Crystal  Case  Functional  Mean Bader net atomic charge on gadolinium [e]  Mean Bader net atomic charge on hafnium [e]  Mean Bader net atomic charge on oxygen [e]
polar orthorhombic (Pca21) HfO2 with Gd on 6.25% of the cation sites and compensating vacancies on 1.56% of the O sites  clamped to the polar phase's (111) plane at -1% biaxial strain, in its own lowest orientation, one quasi-random Hf30Gd2O63 cell  r2SCAN+rVV10  2.19  2.72  -1.37